First-principles data

reaction RuF* → Ru* + F* on Ru(0001) precovered with 9.8 NH per nm², supercell area of 1.02 nm² by rev-vdW-DF2 (remark: this method missed its lab check on clean surfaces' barriers; the barrier may be too high, as the path starts above the reactants' lowest state) -> barrier height from the adsorbed reactant to the transition state 1.53 eV, transition-state energy relative to that on the clean surface, both referenced to the gas phase 1.36 eV